First-principles data

[optB88-vdW//rev-vdW-DF2] H-transfer step from adsorbed CH₃CH(CH₃)OH to the Co(0001) surface, CH₃CH(CH₃)OH* → CH₃CH(CH₃)O* + H* (remark: not checked against measurements): ΔE_rxn (species adsorbed separately) = -0.87 eV
[r²SCAN on HSE06 geometries] theta-Al₂O₃, N dopant on an O site next to a N dopant on an O site, charge -1, spin 1/2, on the O site with 3 Al at a mean 1.79 Å and the O site with 3 Al at a mean 1.79 Å, about C2h symmetry, nucleus: N with 3 Al at 1.78 to 1.85 Å, part of the defect and with the most spin, mean of 2 alike (remark: this charge is never the stable one): CQ(¹⁴N) = 2.48 MHz, Voronoi spin population of the atom = 0.465 electrons
[PBEsol on r²SCAN geometries] NbN (P6̄m2, hexagonal), vacancy-mediated Mn diffusion, on N's site, paired with a vacancy of N (remark: not checked against measurements; an upper bound; a lower path may be missing; activation energies built on it missed their lab check): migration barrier within the (001) plane = 3.19 eV, upper-bound activation energy for migration in three dimensions = 4.97 eV, highest saddle-point energy for solute jumps, relative to the most stable solute–vacancy pair = 2.44 eV
[RPBE on r²SCAN geometries] NbAl₃ (I4/mmm, tetragonal), vacancy-mediated La diffusion, on Al's site, paired with a vacancy of Al, rich limits set by the pure elements or spontaneous vacancies, ignoring other compounds (remark: the same calculation in r2SCAN missed its lab check; diffusion in real samples may be far faster): diffusion activation energy at the equilibrium vacancy concentration under Nb-rich conditions = 2.92 eV, diffusion activation energy at the equilibrium vacancy concentration under Al-rich conditions = 3.48 eV
[r²SCAN+rVV10] non-polar orthorhombic (Pbcn) Hf0.5Zr0.5O2 with Sc on 6.25% of the cation sites and Cl on 3.12% of the anion sites, stress-free, one quasi-random Hf15Zr15Sc2O62Cl2 cell (remark: not checked against measurements): energy relative to the polar orthorhombic Pca2_1 phase = 56.1 meV per formula unit
[HSE06 ΔSCF] amorphous HfO₂ on an amorphous SiO₂ substrate, Hf atom (bonded to 6 O at 1.98 to 2.13 Å; 3.5 Å from the defect's centre; 3.4 Å into the amorphous HfO2 from the interface) at interstitial H (charge +1; 5.8 Å into the amorphous HfO2 from the interface) in a stack (remark: atoms' shifts narrowly missed their lab check; one small model of the interface; the frozen core made Hf's shifts 21% too large in test molecules): Hf 4f CLS vs. mean BE inside defect-free a-HfO₂ = 0.00 eV
[rev-vdW-DF2] unmodified platinum (111), ordered monolayer of the amine C12H27N (R-NH2 → RNH2*, R = dodecyl), 4.28 molecules per nm², 2 per cell (remark: this kind of calculation missed its lab check): monolayer height, measured from the uncoated surface's highest atom to the molecules' highest atom with H omitted = 13.4 Å
[r²SCAN+rVV10] Pt(111)/w-Al₀.₆₇Sc₀.₃₃N(0001)/Pt(111) capacitor in short circuit, 8 cation planes thick, ordered alloy with zigzag chains of the rarer cation, fcc Pt strained to fit the film, abrupt single-domain model, polarized from bottom to top, with one added N atom in the layer of cation plane 3 from the bottom, one per 55 Å², neutral cell, planes counted from the interface that the polarization points away from (remark: not checked against measurements): DOS(EF) of cation plane 1 = 0.023 per eV per cation, DOS(EF) of cation plane 2 = 0.046 per eV per cation, DOS(EF) of cation plane 3 = 0.049 per eV per cation, DOS(EF) of cation plane 4 = 0.030 per eV per cation, DOS(EF) of cation plane 5 = 0.0017 per eV per cation, DOS(EF) of cation plane 6 = 0.0017 per eV per cation
[HSE06] In-on-Si substitutional defect near the amorphous SiO₂/amorphous InGaZnO₄ heterointerface, 5.8 Å into the amorphous SiO2 from interface 2, at a site bonded to 4 O (remark: one site in one model): net spin magnetic moment in charge state 0 = 1 μ_B, nearest-neighbor distance of the In atom, to O, charge state 0 = 1.931 Å, IAO charge on the indium atom (q = 0) = 1.40 e, largest atomic Hirshfeld spin population, on O, charge state 0 = 0.50 μ_B
[ωB97M-V/SMD//B3LYP-D4] aqueous cleavage of the Si-As bond of SiH2(OH)-AsH2 (a cluster model of arsenic-doped silicon) by HF2⁻ with NH4⁺, 3 further explicit waters, etchant at 1 mol/L, its parts already together, associative path (remark: this method missed its lab check): activation free energy at 25 °C (largest rise from the reactants or any earlier minimum) = 51.5 kJ mol⁻¹, log10 k (Eyring, per bond, k in s⁻¹, 25 °C, 1 M preassociated etchant) = 3.8
[PBEsol ΔSCF on r²SCAN+rVV10 geometries] surface-hydroxylated anatase TiO₂(001) (4.7 OH_t/nm²), C atom (bonded to H, 2 C and Hf; one of 5 alike) of intact adsorbed HfCp(NMe2)3, coverage 0.78 per nm² (remark: not checked against measurements; the real surface's full reconstruction is left out; at best metastable, as a reacted form is lower): C 1s ΔBE relative to C bound to H, 2 C and Hf in gaseous CpHf[N(CH3)2]3 = 0.24 eV
[r²SCAN] RuSi (Pm-3m), Co migration by the vacancy mechanism, on Si's site, paired with a vacancy of Si (remark: a structure wasn't relaxed in its final electronic state): Bader charge on Co at the saddle point = 0.37 e, local magnetic moment on Co in the transition state = 1.98 μ_B, saddle-point relaxation volume = 1.3 Å³, d_min(Co-Ru) at the TS = 2.32 Å
[r²SCAN+rVV10] bare HfO₂(1̄11) in the monoclinic phase, reaction SiH3(NSi2H6) → SiH3* + NSi2H6* (dissociative adsorption), 1.31 nm² cell (remark: this method missed its lab check on barriers; a higher saddle may lie on the way): energy barrier relative to the adsorbed reactants = 0.26 eV, TS energy relative to isolated reactants = -1.50 eV, Ea (reverse) = 0.75 eV, overall energy barrier (largest rise from any state to a subsequent one) = 0.26 eV
[HSE06] ordered Hf₀.₅Zr₀.₅O₂ (Pc, monoclinic), La dopant on a Zr site next to a W dopant on a Hf site, polar orthorhombic phase, Hf and Zr in alternate (001) planes, charge -1, spin 1, about C1 symmetry: net unpaired spin on all hafnium atoms combined = 0.02 electrons, net unpaired spin on all lanthanum atoms combined = 0.01 electrons, net unpaired spin on all oxygen atoms combined = 0.42 electrons, net unpaired spin on all tungsten atoms combined = 1.50 electrons, net unpaired spin on all zirconium atoms combined = 0.05 electrons
[ωB97M-V//ωB97X-D3(BJ)] the gas-phase reaction Ru(C2H5)Cp(CO)2 + Si(NH2)(OSiH3)3 → Ru(NH2)Cp(CO)2 + Si(OSiH3)3(CH2CH3), second reactant: a molecular model of an amino group on oxide; surface modeled: silicon oxynitride (remark: not checked against measurements; part of the path wasn't followed, so the barrier may be higher): enthalpy of the singlet transition state relative to the separated reactants at 298 K = 227.7 kJ mol⁻¹
[r²SCAN ΔSCF on r²SCAN+rVV10 geometries] CoSi₂(111) without adsorbates, its outer trilayer consisting of one Co plane between two Si planes, F atom (in FS; bonded to S) of reacted SF4 (split into FS (on Co and Si) and 3 × F (on Si)), coverage 0.91 per nm² (remark: not checked against measurements; other products may be lower): ΔEB(F 1s) + Φ(adsorbate-free surface), relative to the average over 4 F bonded to S in gaseous SF₄ = -4.31 eV, initial-state part of the F 1s shift (relative to F bonded to S in gaseous SF4, a mean over 4 such atoms, after adding the adsorbate-free surface's work function) = -0.49 eV, final-state (screening) part of the F 1s shift (relative to F bonded to S in gaseous SF4, a mean over 4 such atoms, after adding the adsorbate-free surface's work function) = -3.82 eV
[ωB97M-V/C-PCM//B3LYP-D4] aqueous Zr(OH)₃-OZr(OH)₃ + HF reaction (Zr–O cleavage, ZrO₂ cluster model), 4 further explicit waters, etchant at 1 mol/L, a path on which the metal first binds the new group (remark: this method missed its lab check; the change with temperature is unreliable; the metal has fewer neighbors than in many solids, so may react far more easily than its film; the metal may hold too few waters; ωB97M-V's barriers on metals are below measured ones; forms with a further bridge, which can be much lower, were left out): log10 of the Eyring rate constant per bond (s⁻¹) at 80 °C and 1 M etchant = 2.7
[HSE06-D3//r²SCAN+rVV10] CF adsorbed on the clean m-ZrO₂(1̄11) surface, coverage 0.75 per nm², reacted: split into C (on O and Zr) and F (on Zr), 1 C-F bond opened (remark: not checked against measurements; other products may be lower): energy change on reactive adsorption of the gas-phase molecule (negative if exothermic) = -3.88 eV
[ωB97M-V/C-PCM//B3LYP-D4] HF₂⁻-induced splitting of InF₂(H₂O)-NHIn(OH)₂(H₂O) (InN model cluster) at its In–N bond under aqueous conditions, 3 further explicit waters, etchant at 1 mol/L, a path on which the metal first binds the new group (remark: this method missed its lab check; includes the metal's uptake of water; the metal may hold too few waters; forms with a further bridge, which can be much lower, were left out): ΔGRC relative to isolated reactants (T = 25 °C) = -89.3 kJ mol⁻¹, ΔG‡ of the first step (concerted In–F formation and In–O cleavage) measured from the separated reactants at 25 °C = -68.4 kJ mol⁻¹, Gibbs free energy of the intermediate (bond intact, new non-water ligand on the metal) relative to the separated reactants at 25 °C = -108.8 kJ mol⁻¹, free energy of the second transition state (In–N bond breaking and hydrogen transfer) with respect to the isolated reactants at 25 °C = -38.5 kJ mol⁻¹, Gibbs free energy of the product complex relative to the separated reactants at 25 °C = -130.8 kJ mol⁻¹
[ωB97M-V/C-PCM//B3LYP-D4] the aqueous cleavage of the Si-N bond of SiF3-NHSiH3 (a cluster model of silicon nitride) by H2F3⁻, 3 further explicit waters, etchant at 1 mol/L, a second alternative to the lowest path found, associative path (remark: this method missed its lab check; rough, as a constrained structure stands in for a saddle; ωB97M-V's Si-N barriers are far below those from measured etch rates): activation free energy at 25 °C (largest rise from the reactants or any earlier minimum) = 36.9 kJ mol⁻¹
[DD-r²SCAN] wurtzite AlN (P63mc), Sc on Al's site next to a vacancy of N, in its lowest form at each charge (remark: not checked against measurements): defect relaxation volume for q = 0 = 4.8 Å³, slope of the defect formation energy versus biaxial strain in the (001) plane (tensile positive) for charge state 0 = -183 meV/%, strain derivative of the defect formation energy for uniaxial stress along [100] (tensile strain positive), charge state 0, minimum over defect orientations = -105 meV/%, dE_f/dε for uniaxial stress ∥ [100] (ε > 0 in tension, q = 0, max. over orientations) = -45 meV/%
[PBEsol] C diffusion along the coincidence interface of Ir(111) with Si-terminated 3C-SiC(111), matched at 4:3 surface cells, rotated by 30°, SiC strained by 1.9% and 1.9% (remark: the same calculation in r2SCAN missed its lab check; an idealized interface): relative energy of substitutional C, referenced to the most stable C state there = 1.20 eV, energy of the C interstitial relative to the lowest-energy C configuration there = 0.00 eV
[HSE06] 4H-SiC, Au dopant on a Si site, 4H polytype, charge -2, spin 1/2, on the hexagonal site of Si, about Cs symmetry: net unpaired spin on all gold atoms combined = 0.25 electrons, net unpaired spin on all carbon atoms combined = 0.67 electrons, net unpaired spin on all silicon atoms combined = 0.09 electrons
[r²SCAN with HSE06 band edges] ordered Mg₀.₅Zn₀.₅O (Pmc2₁, orthorhombic), As dopant on a Mg site, an ordered alloy, with the pure elements as reservoirs (remark: not checked against measurements): ΔHf (EF = E_VBM + Eg/2) = 4.33 eV, preferred defect charge q with the electron chemical potential at mid-gap = 1 e
[PBEsol] diffusion of the interstitial H along the coincidence interface of tetragonal MoSi2(110) with Ta-terminated WC-type TaN(0001), matched at 4:9 surface cells, rotated by 0.1°, TaN strained by 2.8% and 2.5% (remark: the same calculation in r2SCAN missed its lab check; an idealized interface): defect formation energy at the boundary minus that of the same defect in bulk MoSi₂ = -1.00 eV
[r²SCAN with semicore states] amorphous In-Zn-O with In:Zn = 1:5, In atom (bonded to 6 O at 2.11 to 2.44 Å), defect-free, quenched sample 5 (remark: such values missed their lab check, which had only other elements; a learned potential made the glass): indium-115 quadrupolar coupling C_Q = 128 MHz
[HSE06] hexagonal GaN, As dopant on a N site next to a Zn dopant on a Ga site, charge 0, spin 1/2, about Cs symmetry, nucleus: Zn with 3 N at 1.96 Å and 1 As at 2.37 Å, part of the defect, 2.37 Å from the atom with the most spin (remark: the isotropic part lacks core polarization): isotropic hyperfine coupling constant of ⁶⁷Zn = -33.7 MHz, ⁶⁷Zn anisotropic hyperfine constant b (A∥ = a + 2b) = 12.2 MHz
[r²SCAN+rVV10] Ru(0001) (clean), band of the rock of CH3 bonded to C (mixed with the O-C stretch of CH bonded to two C and O; the 2nd highest in wavenumber of 4 such; one mode per cell) at the reacting site after the step AlMe2(OiPr) → AlMe(OiPr)* + Me*, 1.0 nm² cell (remark: the product may have lower forms): relative weight of the specified vibration in the band = 65 %
[HSE06 on r²SCAN geometries] GaSb (F4̄3m, cubic), zinc on the gallium sublattice at the Sb-core 30° Shockley partial dislocation, Burgers vector 1/6⟨112⟩, line along ⟨110⟩, glide plane (111), core structure: glide set, with its core atoms paired along the line, one defect per 17.3 Å of line (remark: the same calculation in r2SCAN missed its lab check in Si; includes the potential of a charged line, which depends on the cell; an electronic state is unsure): dislocation binding energy of the defect with charge -1, positive if attractive = 0.29 eV
[B3LYP-D4/C-PCM with 12 explicit outer waters] aqueous species VOF(OH)₂(H₂O)⁻, trigonal bipyramidal, doublet: mean V–F bond distance = 1.912 Å, average vanadium–oxo bond length = 1.609 Å, ⟨r(V–OOH)⟩ = 1.932 Å, mean V–O(aqua) distance = 2.071 Å, no. of H-bonds donated to outer H₂O = 3, hydrogen-bond number NHB (donor: outer waters, acceptor: solute) = 5
[LDA] wurtzite AlN with Mg on 12.5% of the cation sites and Hf on 12.5% of the cation sites, with the dopants filling whole columns along c, stress-free, Al36Mg6Hf6N48 cell, lowest unconstrained path found for polarization reversal in 48 formula units (remark: not checked against measurements): energy barrier for polarization reversal = 73.5 meV per formula unit
[optB86b-vdW on r²SCAN geometries] OsAl (Pm3̄m, cubic), Mn dopant on an Os site (remark: not checked against measurements): heat of solution of manganese (references: bulk Mn and bulk Os) = 0.11 eV